* baddeleyite-type hafnium(IV) oxide, nearest-neighbor La(Hf)–Sn(Hf) pair, charge 0, spin 1/2, about C1 symmetry, nucleus: Sn with 6 O at 2.00 to 2.13 Å, part of the defect, 2.79 Å from the atom with the most spin: hybrid DFT (HSE06) spin density integrated over the atom's Voronoi cell -0.005 electrons, l = 0 projected spin population in the atom's PAW sphere -0.002 electrons, p-orbital spin population in the atom's PAW sphere -0.004 electrons, Nd↑ − Nd↓ in the atom's PAW sphere -0.001 electrons
* Si(OH)F₂-CH₃ + H₂O₂ reaction in water (Si–C bond oxidation, low-k OSG cluster model), 3 extra explicit H2O, [etchant] = 1 M, multistep oxidation pathway: ωB97M-V/SMD//B3LYP-D4 (remark: this method missed its lab check; probably too high, as this functional overestimates saddles with a long O-O bond) gas-phase electronic contribution to the activation free energy at 25 °C 67.3 kJ/mol, implicit-solvent correction to the activation free energy at 25 °C 27.0 kJ/mol, zero-point energy contribution to the Gibbs free energy of activation at 25 °C 1.5 kJ/mol, thermal enthalpy contribution to the Gibbs free energy of activation at 25 °C -0.6 kJ/mol, ΔG‡ − ΔH‡ at 25 °C (entropic term, −TΔS‡) 51.7 kJ/mol
* solid Ga(iPr-guan)2H, hypothetical P21/c molecular crystal with 4 formula units in the primitive cell, packing taken from the Al analog: r2SCAN-D4//rev-vdW-DF2 (remark: the same calculation in rev-vdW-DF2 missed its lab check on differences between like compounds) E_sub (no ZPE or thermal corrections) 117.4 kJ/mol, ΔH_sub(298 K) estimated as ΔE_static − 2RT 112.5 kJ/mol, D4 contribution to ΔE_sub (static) 84.4 kJ/mol
* elementary step Mo((CH₃)₃CN)2Cl₂* → Mo((CH₃)₃CN)Cl₂* + (CH₃)₃CN* on an O-precovered (11.4 nm⁻²) Mo(110) slab, periodic surface cell of 1.75 square nanometres: harmonic transition-state theory on rev-vdW-DF2 (remark: this method missed its lab check on clean surfaces' barriers; the layer has a lower arrangement that the search missed; the layer rearranges into a higher form than its reference, and a lower one may exist; may be too fast, as any rise to the separated fragments isn't counted) log10 γ (reaction probability per gas-phase collision with the surface, no blocking by the layer, 300 °C) -0.8
* gallium monoarsenide, Au(Ga), charge state 0, 2 unpaired spins, defect concentration 1e20 cm⁻³, at 300 K in the relaxation time approximation: PBEsol (partly with r2SCAN force constants) + T-matrix and Boltzmann transport (remark: the same calculation in r2SCAN missed its lab check; leaves out scattering by the defect's spin or reorientation; rough, as its electronic state depends on the k-points) frequency below which phonons carry 50% of the heat 1.9 THz, phonon MFP at 50% thermal conductivity accumulation 78 nm
* oxygen vacancy near the Al₂SiO₅/GaN(0001) interface, a-Al₂SiO₅/GaN(0001̄) N-face, interface 2, 4.8 Å into the a-Al₂SiO₅, site bonded to 3 Al: hybrid DFT (HSE06) (remark: one site in one model; includes a wider rearrangement of the stack; not converged with the cell's size; a lower structure may be missing; this method missed its lab check) U_eff (q = +1) -2.15 eV
* NH₂/NH-terminated β-Si₃N₄(0001) (6.0 NH₂/nm², 6.0 NH/nm²), etch step (*N)2(*NH)Si(OCH3) + HCl(g) → (*N)2(*NH)SiCl + CH3OH(g) (HCl replacing OCH3), lateral cell size: 1.50 nm²: rev-vdW-DF2//r2SCAN+rVV10 (remark: r2SCAN+rVV10 missed its lab check on barriers; a higher saddle may lie on the way; the saddle may be that of another motion) E(TS) − E(separated reactants) 1.14 eV, energy barrier for the back reaction from the adsorbed product complex 1.44 eV
* clean Si(111)-2×2 with adatoms, gain peak (mostly the symmetric Si-H stretch of SiH2 bonded to two Si) in the infrared difference spectrum (after less before, reacting groups only, field normal to the surface, 20 cm-1 line width) of the step Si2H6(g) → Si2H5* + H* (at an adatom and the nearest rest atom (bare Si and bare Si)), 1.5 nm² cell: r2SCAN+rVV10 (remark: not checked against measurements; the product may have lower forms) gain in integrated IR intensity per cell, taken as that of one line of matching height 3.1 km/mol
* amorphous-phase Zn₂SiO₄, reaction Si-O + H2 → Si-H + H-O of one molecule with one Si-O bond, one site chosen for a low-lying TS, bond length 1.62 Å, attacked Si neighbors: 4 O, leaving O neighbors: 1 Si + 2 Zn, angles to the bond: 120°, 141°: r2SCAN on r2SCAN+rVV10 geometries (remark: not checked against measurements; a learned potential made the glass; the search is unsure in glasses with a metal) energy of the pre-reaction complex relative to the gas-phase molecule and the bare glass 0.54 eV
* bare Ir(111), Sn atom (bonded to Ir of the surface) of intact adsorbed SnCl4, coverage 0.98 per nm²: r2SCAN on r2SCAN+rVV10 geometries (remark: partly dissociated, with a bond stretched by over 18%; at best metastable, as a reacted form is lower) ground-state Bader charge of Sn 1.11 e, final-state partial charge on Sn from Bader analysis, including the charge of the core hole 1.14 e, ΔN_Bader of the adsorbate (core-hole state minus ground state, overestimates charge transfer) 0.91
* wurtzite-structure Zn₀.₆₇Mg₀.₃₃O with 16.7% of its cation sites occupied by Ca, stress-free, Zn₂₄Mg₁₆Ca₈O₄₈ SQS supercell, one configuration: DFT-PBEsol (remark: not checked against measurements) kt² 21.4 %
* a-In-Ga-O (cation ratio In:Ga = 1:5), O atom (bonded to 1 In and 2 Ga; 2.97 Å from the defect) at an O vacancy (charge 0; the missing O was bonded to 1 In and 2 Ga; nearest metals Ga at 1.5 Å, Ga at 1.7 Å, In at 2.2 Å, Ga at 3.5 Å and Ga at 3.6 Å): LAK on r2SCAN geometries (remark: such values missed their lab check; a learned potential made the glass) ¹⁷O quadrupole coupling constant (C_Q) 4.63 MHz